Computed values

compound & symmetry & case & functional & remark & result \\
\hline
alpha-alumina & - & pair made of nitrogen replacing oxygen and zinc replacing aluminum, charge -1, spin 1/2, about C1 symmetry, nucleus: O with 3 Al at 1.81 to 1.91 Å and 1 Zn at 2.19 Å, 2.67 Å from the atom with the most spin & r2SCAN on HSE06 geometries & in a test radical the isotropic part was over 25% off the all-electron value & isotropic hyperfine parameter a for ¹⁷O -11.5 MHz; ¹⁷O anisotropic hfi parameter (A∥ − a)/2 -4.46 MHz \\
o-hafnium oxide & Pca2_1 & pair made of yttrium replacing hafnium and zirconium replacing hafnium, charge 0, spin 1/2, about C1 symmetry, nucleus: O with 3 Hf at 2.05 to 2.15 Å, 2.7 Å from the atom with the most spin & HSE & the electron may be partly the host's own & isotropic hyperfine parameter a for ¹⁷O -5.50 MHz; ¹⁷O anisotropic hfi parameter (A∥ − a)/2 -6.55 MHz; ¹⁷O CQ 1.12 MHz; η 0.62; integrated spin magnetization in the atom's Voronoi volume 0.036 electrons; local s-channel spin population (PAW-sphere projection) 0.001 electrons \\
rutile TiO2 & P42/mnm & Pd on Ti's site, charge -1, spin 1/2, about D2h symmetry, nucleus: O with 2 Ti at 1.88 to 1.97 Å and 1 Pd at 2.02 Å, 2.02 Å from the atom with the most spin, mean of 4 alike & DD-PBE0 on HSE06 geometries & - & isotropic hyperfine parameter a for ¹⁷O -15.1 MHz; ¹⁷O anisotropic hfi parameter (A∥ − a)/2 -2.09 MHz; ¹⁷O CQ -5.72 MHz; integrated spin magnetization in the atom's Voronoi volume 0.011 electrons \\
cubic yttrium oxide & - & pair made of calcium replacing yttrium and zirconium replacing yttrium, charge +1, spin 1/2, on the Y site with 6 O at a mean 2.28 Å and the Y site with 6 O at a mean 2.28 Å, about C1 symmetry, nucleus: O with 3 Y at 2.24 to 2.29 Å and 1 Ca at 2.35 Å, 2.95 Å from the atom with the most spin & PBEsol on HSE06 geometries & - & isotropic hyperfine parameter a for ¹⁷O -1.67 MHz; ¹⁷O anisotropic hfi parameter (A∥ − a)/2 -7.15 MHz; ¹⁷O CQ 0.95 MHz; integrated spin magnetization in the atom's Voronoi volume 0.047 electrons \\
HfZrO4 & Pc & La on Hf's site next to a vacancy of O, polar orthorhombic phase, Hf and Zr in alternate (001) planes, charge -2, spin 1/2, on the O site with 2 Hf and 1 Zr at a mean 2.11 Å, about C1 symmetry, nucleus: O with 2 Zr at 2.04 to 2.12 Å and 1 Hf at 2.07 Å, 6.22 Å from the atom with the most spin & HSE & - & isotropic hyperfine parameter a for ¹⁷O -6.82 MHz; ¹⁷O anisotropic hfi parameter (A∥ − a)/2 -2.86 MHz; ¹⁷O CQ 1.27 MHz; η 0.79; integrated spin magnetization in the atom's Voronoi volume 0.037 electrons; local s-channel spin population (PAW-sphere projection) 0.001 electrons \\
tetragonal strontium titanate & - & molybdenum replacing titanium, charge +1, spin 1/2, about C1 symmetry, nucleus: O with 1 Mo at 1.86 Å, 1 Ti at 2.14 Å and 2 Sr at 2.69 to 2.73 Å, 1.86 Å from the atom with the most spin & DD-PBE0 on HSE06 geometries & some of the distortion may be the host's own & isotropic hyperfine parameter a for ¹⁷O 2.38 MHz; ¹⁷O anisotropic hfi parameter (A∥ − a)/2 -1.52 MHz; ¹⁷O CQ 0.52 MHz; integrated spin magnetization in the atom's Voronoi volume -0.015 electrons \\
monoclinic ZrO2 & P21/c & Si on Zr's site next to a vacancy of O, charge +1, spin 1/2, on the O site with 3 Zr at a mean 2.09 Å, about C1 symmetry, nucleus: O with 1 Si at 1.70 Å and 3 Zr at 2.22 to 2.64 Å, 3.85 Å from the atom with the most spin & PBEsol on HSE06 geometries & this charge is never the stable one & isotropic hyperfine parameter a for ¹⁷O -9.95 MHz; ¹⁷O anisotropic hfi parameter (A∥ − a)/2 -3.01 MHz; ¹⁷O CQ -3.45 MHz; integrated spin magnetization in the atom's Voronoi volume 0.057 electrons \\
hexagonal germanium dioxide & - & aluminum replacing germanium, charge +1, spin 1, about C2 symmetry, nucleus: O with 1 Al at 1.68 Å and 1 Ge at 1.72 Å, 2.72 Å from the atom with the most spin, mean of 2 alike & DD-PBE0 on HSE06 geometries & - & isotropic hyperfine parameter a for ¹⁷O -3.59 MHz; ¹⁷O anisotropic hfi parameter (A∥ − a)/2 -2.57 MHz; ¹⁷O CQ -5.57 MHz; integrated spin magnetization in the atom's Voronoi volume 0.047 electrons \\
zircon-type hafnium silicate & - & pair made of boron replacing silicon and hydrogen in an interstitial position, charge +1, spin 1/2, about C1 symmetry, nucleus: O with 1 Si at 1.63 Å and 2 Hf at 2.09 to 2.33 Å, 2.87 Å from the atom with the most spin & PBEsol on HSE06 geometries & - & isotropic hyperfine parameter a for ¹⁷O -2.73 MHz; ¹⁷O anisotropic hfi parameter (A∥ − a)/2 -4.31 MHz; integrated spin magnetization in the atom's Voronoi volume 0.026 electrons \\
low quartz (silica) & - & bismuth replacing silicon, charge 0, spin 1/2, about C1 symmetry, nucleus: O with 1 Si at 1.61 Å and 1 Bi at 2.02 Å, 3.38 Å from the atom with the most spin & PBEsol on HSE06 geometries & - & isotropic hyperfine parameter a for ¹⁷O -42.3 MHz; ¹⁷O anisotropic hfi parameter (A∥ − a)/2 -17.9 MHz; ¹⁷O CQ -5.60 MHz; integrated spin magnetization in the atom's Voronoi volume 0.105 electrons \\
MgO (magnesium oxide) & - & pair made of boron replacing magnesium and fluorine replacing oxygen, charge -1, spin 1/2, about Cs symmetry, nucleus: O with 5 Mg at 1.95 to 2.06 Å, 2.56 Å from the atom with the most spin, mean of 2 alike & PBEsol on HSE06 geometries & - & isotropic hyperfine parameter a for ¹⁷O -23.3 MHz; ¹⁷O anisotropic hfi parameter (A∥ − a)/2 -2.76 MHz; ¹⁷O CQ 1.20 MHz; integrated spin magnetization in the atom's Voronoi volume 0.024 electrons \\
bixbyite indium oxide & Ia-3 & pair made of magnesium replacing indium and nitrogen replacing oxygen, charge +1, spin 1/2, on the In site with 6 O at a mean 2.19 Å, about C1 symmetry, nucleus: O with 4 In at 2.14 to 2.24 Å, 2.72 Å from the atom with the most spin & DD-PBE0 on HSE06 geometries & - & isotropic hyperfine parameter a for ¹⁷O -15.5 MHz; ¹⁷O anisotropic hfi parameter (A∥ − a)/2 -6.25 MHz; ¹⁷O CQ 1.72 MHz; integrated spin magnetization in the atom's Voronoi volume 0.035 electrons \\